{"formula": "diffusion of the Si self-interstitial along the (114)[1-10] symmetric tilt grain boundary in C11b MoSi2", "xc": "GGA-PBEsol", "remark": "not checked against measurements", "energy change on moving the defect from bulk MoSi2 to the boundary (negative if energetically favourable) [eV]": -3.79}
{"formula": "diffusion of the Mo self-interstitial along the coincidence interface of tetragonal MoSi2(110) with TiN(001)", "case": "domain-matched at 6:12 surface unit cells, 1.7° twist, TiN carrying strains of 2.7% and -3.8%", "xc": "GGA-PBEsol", "remark": "the same calculation in r2SCAN missed its lab check; an idealized interface; the defect's lowest form includes an antisite, and might come apart", "energy change on moving the defect from bulk MoSi2 to the boundary (negative if energetically favourable) [eV]": -6.79}